{"compound": "Cu2ZrTe3", "space_group": "C2/m", "system": "Bi substituting for Te (next to 2 Cu and 2 Zr), 1 in 12", "method": "r²SCAN+SOC", "density of states within about 0.4 eV of the Fermi level [states/eV per atom]": 0.217}
{"compound": "CrPO5", "system": "Si atom occupying a P lattice site in a sheet, 1 out of 4", "method": "mBEEF", "work function [eV]": 7.9}
{"compound": "SrCa3Ir2Au2In8", "space_group": "Cm", "method": "r²SCAN+SOC", "remark": "doubtful: it includes the strain energy of another functional's geometry", "formation energy [eV/atom]": -0.6}
{"compound": "MgAu2ZnAl", "space_group": "P3m1", "system": "(11-20) face, 4.4-Å-thick slab", "method": "r2SCAN", "mean distance to the nearest neighbour [Å]": 2.595, "distance between the film's outermost nuclei [Å]": 2.438, "shortest distance between two atoms [Å]": 2.554}
{"compound": "Sc3Cu", "space_group": "Pnma", "system": "Ni atom occupying a Cu lattice site, 1 out of 8", "method": "r2SCAN", "lattice constant a [Å]": 6.253, "lattice constant b [Å]": 8.817, "lattice constant c [Å]": 6.058, "mean distance from the doped site to its 8 nearest neighbours [Å]": 2.758, "change in volume per atom [%]": -0.126}
{"compound": "AgZnBi", "space_group": "C2/m", "system": "Sb atom occupying a Zn lattice site, 1 out of 8", "method": "SCAN+rVV10", "remark": "doubtful: it includes the strain energy of another functional's geometry", "substitution energy [eV]": 0.6}
{"compound": "Mg2Cd3SeTe4", "space_group": "R3m", "system": "(11-20) surface, 6.8 Å film", "method": "PBEsol", "surface energy [J/m2]": 0.3}
{"compound": "MoGeO4", "space_group": "I4_1md", "method": "HSE12", "largest spin moment on one atom [μB]": 1.288}
{"compound": "Al7As5Sb2", "space_group": "R3m", "system": "neutral Al-site vacancy (site 6 of 7), 42-atom supercell, referenced to the pure elements", "method": "vdW-DF2", "remark": "doubtful: it includes the strain energy of another functional's geometry", "formation energy [eV]": 0.9}
{"compound": "Sr3Ti2O6", "space_group": "I4/mmm", "system": "(101) surface, 7.6 Å film", "method": "PBEsol", "surface energy [J/m2]": 1.0}
{"compound": "In2Al2AsSb3", "space_group": "P1", "method": "r²SCAN+SOC", "calculated smallest direct gap [eV]": 0.398}
{"compound": "K2MnGeF6", "space_group": "R-3", "system": "(10-10) face, 3.5-Å-thick slab", "method": "HSE06", "net magnetic moment [μB/atom]": 0.5}